Computed values

ωB97X-D3(BJ) gives the silylation channel of the gas-phase AlF3 + SiHCl3 reaction leading to Al(SiCl3)F2 + HF a ΔS_rxn at 298 K and 1 bar of -2.6 J/(mol K) and a change in zero-point energy on reaction of -2.8 kJ mol⁻¹. PBE0-D3(BJ) on r2SCAN+rVV10 geometries predicts that the reaction Si-CH3 + HCl → Si-Cl + CH4 of one molecule with one Si-CH3 bond in amorphous SiC:H dielectric whose H atomic fraction is 42% (represented by Si40C44H60) (mean from a sample of 3 typical bonds) (remark: barely checked against measurements; the glass is a bond-switching model; probably about 0.2 eV too low, to judge by coupled cluster on molecules; at some sites a higher saddle may lie on the way) has a relative TS energy ΔETS (w.r.t. the gas-phase reactant and guest-free glass) of 1.33 eV and a ΔE‡ relative to the molecule's lowest minimum beside the bond of 1.24 eV. LC-ωPBE-D3(BJ)/SMD//B3LYP-D4 gives the HF/H3O⁺ pathway for Si–N cleavage of the SiO_xN_y model cluster Si(NHSiH3)(OSiH3)(OH)-NHSiH3 in water (associative route in 1 M pre-associated etchant with 3 extra explicit solvent waters) (remark: this method missed its lab check) a Gibbs energy ΔG of the post-reactive complex relative to the reactants at infinite separation (25 °C) of -64.8 kJ mol⁻¹. RPBE//r2SCAN+rVV10 predicts that the etch reaction Ru(s) + HCOOH(g) → Ru(HCOO)(g) + 0.5 H2(g) of bulk Ru in P63/mmc (remark: only r2SCAN+rVV10 has a lab check's verdict) has an overall reaction energy, normalized per atom removed of 5.11 eV. r2SCAN+rVV10 gives the reaction O-BCl2* + H2O → O-BCl(OH)* + HCl (co-reactant's ligand exchange; following O-H* + BCl3 → O-BCl2* + HCl; the grafted B is bonded to one O and one OH of the surface) on amorphous InGaZnO4 with 6.9 OH per nm² (1.16 nm² cell) (remark: this method missed its lab check on barriers; one patch of a glass that a learned potential made; the barrier may be largely the molecule's release from another site; the saddle covers only part of the step; the saddle may be that of another motion) an energy barrier measured from the adsorbed state of 0.57 eV, an ETS − E(separated reactants) of -0.54 eV and a ΔE‡_overall, largest rise from any state to a subsequent one, desorption step included of 1.12 eV. r2SCAN+rVV10 gives the reaction GeH4(g) + Cl* → GeH3* + HCl(g) (exchange with a surface group; the two bonds swap partners) at a surface Ge atom on Cl/Ge(110) (1.36 nm² surface cell) (remark: not checked against measurements; a state may be no true minimum; includes the strain of a crowded layer) an energy change from separated reactants to products still adsorbed on the surface of 2.03 eV. HSE06-D3(BJ)//r2SCAN+rVV10 gives the etch step (*Si)2(*SiF)SiF → the surface without it + SiF2(g) (SiF2 leaving, with its neighbour's F; once the site has reacted with 1 F2) on clean Si(100)-p(2×2) with buckled dimers (1.18 nm² surface cell) (remark: r2SCAN+rVV10 missed its lab check on barriers; for the first to leave a perfect terrace; it's only for a move to another site; its electronic state is in doubt; the saddle may be that of another motion) a kinetic barrier of 4.06 eV and a reverse barrier height referenced to an intermediate of 2.42 eV. LAK on r2SCAN geometries predicts that crystalline silicon (Fd-3m) doped to 1.5×10²¹ cm⁻³ with substitutional bismuth (3.12 atomic percent) (periodic dopants in charge state q = 0, undoped lattice parameters from r2SCAN, w/o SOC) (remark: not checked against measurements) has a doping-induced shift of the lowest level of the split conduction band edge of -0.177 eV, a spectral weight carried by the lowest level arising from the conduction-band-edge splitting of 82 %, a doping-induced shift of the second-lowest level of the split conduction band edge of 0.301 eV and a spectral weight of the second-lowest level of the split conduction band edge of 14 %. ωB97X-D3(BJ) gives the transition state of the gas-phase ligand exchange Pt(CH2CHCH2)2 + Zn(C2H5)2 → Pt(CH2CHCH2)(C2H5) + Zn(CH2CHCH2)(C2H5) (singlet path) a bond-breaking Pt···C distance of 2.16 angstrom, a Pt-C Mayer bond order (breaking bond) of 1.42, a bond-breaking Zn···C distance of 2.12 angstrom, a Zn-C Mayer bond order (breaking bond) of 0.67, a forming Pt–C bond length of 2.46 angstrom and a forming-bond Pt-C Mayer BO of 0.25. r2SCAN+rVV10 gives the reaction Si-H + H2 → Si-H + H2 of one molecule with one Si-H bond in hydrogenated amorphous silicon carbonitride (SiCN:H) with 39% H (modelled as Si36N22C28H54) (at the bond with the lowest transition state found) (remark: barely checked against measurements; the glass is a bond-switching model; probably about 0.2 eV too low, to judge by coupled cluster on molecules) a ΔE‡ relative to the molecule's lowest minimum beside the bond of 1.60 eV. r2SCAN gives an O atom (bonded to 2 Ga and 2 Zn; 3.45 Å from the defect) at interstitial H (charge -1; as a hydroxyl; nearest metals Zn at 2.3 Å, Zn at 2.4 Å, Ga at 2.4 Å, Zn at 2.7 Å and Zn at 2.9 Å) in In-Ga-Zn oxide (amorphous, 1:3:6 metal atomic ratio) (remark: such values missed their lab check; a learned potential made the glass; metals trap two of the electrons, and in HSE06 such forms are almost never as stable as charge +1) a ¹⁷O quadrupolar coupling constant C_Q of 2.00 MHz and an electric field gradient asymmetry parameter of 0.85. r2SCAN+rVV10 on rescaled r2SCAN geometries predicts that oxygen hopping between interstitial positions in TiB2 in P6/mmm (remark: not checked against measurements) has a classical energy barrier to three-dimensional migration (no ZPE) of 1.09 eV and an activation energy for three-dimensional migration including r2SCAN zero-point energy of 1.06 eV. DD-RSH-CAM gives an interstitial arsenic atom (As_i) in B4C in Cm (remark: the guest may have taken a host atom's site) a shortest As–B bond length, q = +3 of 1.89 angstrom and a shortest As–B bond length, q = +1 of 1.87 angstrom. r2SCAN predicts that an O atom (bonded to 4 In and 1 Zn; to 3 In and 1 Zn without the defect; 3.89 Å from the defect) at an O vacancy holding one H (charge +1; as H on metal; the missing O was bonded to 3 In and 1 Ga; nearest metals In at 2.0 Å, In at 2.2 Å, In at 2.3 Å, Ga at 2.8 Å and Zn at 3.2 Å) in In-Ga-Zn oxide (amorphous, 3:1:2 metal atomic ratio) (remark: such values missed their lab check; a learned potential made the glass; the sign means little, as η is near 1) has a ¹⁷O quadrupolar coupling constant C_Q of -1.59 MHz and an electric field gradient asymmetry parameter of 0.96. optB88-vdW//rev-vdW-DF2 predicts that CH3NH2 adsorbed on the Al/Ni termination of NiAl(110) (remark: the same calculation in rev-vdW-DF2 missed its lab check on binding energies) has an adsorption free energy in the harmonic approximation at 200 °C and 10 Pa of 0.14 eV, an adsorption free energy in the harmonic approximation at 300 °C and 10 Pa of 0.38 eV and an adsorption free energy in the harmonic approximation at 400 °C and 10 Pa of 0.62 eV. r2SCAN+rVV10 gives isopropoxodimethylaluminium adsorbed on H/O/TiN(111) with a full O layer on the next-layer N sites and an H:O ratio of 1:3, H sitting on O (0.93 nm² supercell) a d_min(C_molecule–H_surface) of 2.16 angstrom and a net QTAIM (Bader) charge of the adsorbed species of 0.04 e. ωB97M-V/SMD//B3LYP-D4 predicts that the aqueous cleavage of the Si-N bond of Si(NH2)3-N(SiH3)2 (a cluster model of silicon nitride) by HO2⁻ (keeping its O-O bond) (3 added explicit waters, c(etchant) = 1 mol/L, along the associative path) (remark: this method missed its lab check) has an electronic energy of the reactant complex relative to the isolated reactants of -42.1 kJ mol⁻¹, a relative electronic energy of TS1 (Si–O bond forming, separated reactants = 0) of -22.6 kJ mol⁻¹, a ΔE_elec of the intermediate (adduct) vs. separated reactants of -43.9 kJ mol⁻¹, an E_elec(TS2, Si–N breaking and H transfer) − E_elec(separated reactants) of -0.7 kJ mol⁻¹ and an electronic energy change from the isolated reactants to the product complex of -87.9 kJ mol⁻¹. DLPNO-CCSD(T)/CBS//B3LYP-D4 plus ωB97M-V/SMD solvation predicts that Si-O bond breaking by NH3(aq) in SiO2 modeled as a Si(OH)2F-OSiH3 cluster (3 added explicit waters, c(etchant) = 1 mol/L, along the associative path) (remark: this method missed its lab check) has a ΔG(separated reactants → adduct IM3) at 25 °C of 90.7 kJ mol⁻¹, a G_rel of the 4th TS (Si–O bond-breaking step, 25 °C, separated reactants as reference) of 95.7 kJ mol⁻¹ and a Gibbs energy ΔG of the post-reactive complex relative to the reactants at infinite separation (25 °C) of 35.9 kJ mol⁻¹. B2GP-PLYP-D3(BJ)//ωB97X-D3(BJ) predicts that the gas-phase ion-pair formation e⁻ + GeMe3(OPh) → GeMe2(OPh)⁺ + CH3⁻ + e⁻ (remark: not checked against measurements) has a thermochemical onset at 0 K of 9.78 eV. RPBE//r2SCAN+rVV10 predicts that the reaction O-H* + Ir(acac)3 → O-Ir(acac)2* + Hacac (first ligand exchange) on hydroxylated monoclinic HfO2(-111), with 2.3 terminal OH and 2.3 bridging OH per nm² (1.31 nm² cell) (remark: not checked against measurements; a structure isn't fully relaxed; that state lies past the path's highest saddle) has a precursor-state adsorption energy before reaction (negative = bound) of 1.00 eV. PBEsol predicts that Ir3La in R-3m (DFT-r2SCAN optimised crystal structure) has a G/A (ballistic) across (0001) of 0.437 ×10¹⁵ S/m², a G/A (ballistic) across (10-10) of 0.452 ×10¹⁵ S/m², a G/A (ballistic) across (11-20) of 0.451 ×10¹⁵ S/m² and a G/A (ballistic) across (10-11) of 0.453 ×10¹⁵ S/m². r2SCAN+rVV10 gives the reaction 1/2 Cl2(g) → Cl(surface) on clean Cu(110) surface after uptake of 16.7 Cl atoms/nm² (0.72 nm² surface cell) (remark: this method missed its lab check; a rebuilt layer, which a real surface needn't reach) a mean reaction energy between zero coverage and this coverage of -1.74 eV and an incremental reaction energy, averaged from 11.2 per nm² up to this coverage of -1.23 eV. r2SCAN+SOC gives PtCd in P4/mmm (remark: not checked against measurements) a G/A (ballistic) across (001) of 0.735 ×10¹⁵ S/m², a G/A (ballistic) across (100) of 0.633 ×10¹⁵ S/m², a G/A (ballistic) across (110) of 0.573 ×10¹⁵ S/m², a G/A (ballistic) across (101) of 0.644 ×10¹⁵ S/m², a G/A (ballistic) across (111) of 0.615 ×10¹⁵ S/m² and an average Sharvin conductance per unit area over all plane orientations of 0.639 ×10¹⁵ S/m². r2SCAN gives a Hf atom (bonded to 5 O at 2.02 to 2.50 Å and 1 W at 2.92 Å; 2.5 Å into the monoclinic HfO2(010) from the electrode's outer plane) in a stack of monoclinic HfO2(010) between W(110) electrodes (remark: one small model of the interface) a Bader atomic charge QB(Hf) in the electronic ground state of 2.24 e and a number of screening electrons drawn onto the core-hole atom in states within roughly 1 eV of the Fermi energy of 0.47. LAK on r2SCAN geometries predicts that an O atom (bonded to 2 In and 1 Zn; 3.50 Å from the defect) at an O vacancy (charge 0; the missing O was bonded to 1 In and 3 Zn; nearest metals Zn at 1.5 Å, Zn at 1.6 Å, In at 2.0 Å, Zn at 3.1 Å and Ga at 3.6 Å) in amorphous In-Ga-Zn oxide (In:Ga:Zn = 2:1:2) (remark: such values missed their lab check; a learned potential made the glass; the sign means little, as η is near 1) has a ¹⁷O quadrupolar coupling constant C_Q of -5.61 MHz. PBEsol (partly with r2SCAN force constants) + T-matrix and Boltzmann transport gives an arsenic-for-oxygen substitution (As_O) in alpha-Al2O3 in R-3c (defect charge +5, off-center As resembling an interstitial next to a vacancy, scattering by free carriers excluded, 1e20 defects per cm³) (remark: the same calculation in r2SCAN missed its lab check on dopants that give free carriers; the defect's scattering is probably a little low; rough, as an atom is too loosely held to be harmonic) a lattice thermal conductivity perpendicular to the c axis at 300 K of 19.3 W/mK and a lattice thermal conductivity along the c axis at 300 K of 18.2 W/mK. HSE06 gives a tellurium-for-sulfur substitution (Te_S) in 2H-WS2 in P63/mmc (atoms exchanged with reservoirs of the pure elements) (remark: not checked against measurements) a formation energy ΔEf with the Fermi level at the center of the bandgap of 1.43 eV, a stable charge state q at midgap EF of 0.00 e and a formation energy at the VBM for charge state 0 of 1.43 eV. optB88-vdW//r2SCAN+rVV10 gives (1-ethyl-1,4-cyclohexadiene)(ethylbenzene)ruthenium adsorbed on a full inhibitor layer of butanal (bound by butanal → C4H8O*; 0.9 per nm²) on amorphous Si3N4 with 4.3×10¹⁴ cm⁻² NH2 and 4.3×10¹⁴ cm⁻² NH (1.16 nm² supercell) (remark: not checked against measurements; one patch of a glass that a learned potential made; the slab has a lower form) a non-dissociative adsorption energy (negative if bound) of -1.30 eV. rev-vdW-DF2//r2SCAN+rVV10 gives the reaction MoO2Cl2 → MoOCl2* + O* at a full inhibitor layer of hexafluoroacetylacetone (enol) (bound by Hhfac → C5HO2F6* + ½ H2; 2.6 per nm²) on bare Mo(110) (1.54 nm² cell) (remark: not checked against measurements; other bonds change too; the inhibitors move aside, over an unknown barrier) an E(adsorbed products) − E(separated reactants) of -1.67 eV. r2SCAN predicts that an In atom (bonded to 5 O; 2.85 Å from the defect) at an O vacancy (charge +2; the missing O was bonded to 4 In; nearest metals In at 2.2 Å, In at 2.5 Å, In at 2.9 Å, In at 3.0 Å and In at 3.6 Å) in amorphous In2O3 (remark: not checked against measurements; a learned potential made the glass; without the cell's charged background, about 0.2 eV higher per unit of positive charge; with the core hole its sign may differ) has an In 1s binding energy shift in the initial-state approximation, relative to the In mean in the pristine film of 0.28 eV and an initial-state chemical shift of the In 1s XPS binding energy from the same atom's defect-free value of 0.12 eV. harmonic transition-state theory on optB88-vdW//rev-vdW-DF2 gives the loss of one H atom from adsorbed CH2OH to the Ir(211) surface, leaving CHOH* and H* (remark: the same calculation in rev-vdW-DF2 missed its lab check on barriers; no saddle, as the path falls straight to the products) a log10(kf/s⁻¹) at 200 °C of 11.1, a log10(kf/s⁻¹) at 300 °C of 11.4, a log10(kf/s⁻¹) at 400 °C of 11.6 and a log10 kb (s⁻¹ per site, unit coverages) at 300 °C of 5.8. HSE06-D3(BJ)//r2SCAN+rVV10 gives a neutral C atom on Si's site in clean Sb-terminated Si(001)-(2×1) (2.36 nm² surface cell) (remark: r2SCAN+rVV10 missed its lab check) an energy of the atom in the third layer between the dimer rows relative to the ninth layer of 0.29 eV, a segregation energy from the ninth to the third atomic layer (under a dimer row), negative if favourable of -0.72 eV, a segregation energy from layer 9 to layer 4 (between dimer rows), negative if favorable of 0.18 eV, a segregation energy from the ninth to the fourth atomic layer (under a dimer row), negative if favourable of -0.47 eV and an E_seg, 9th → 6th layer (negative if favorable) of -0.04 eV.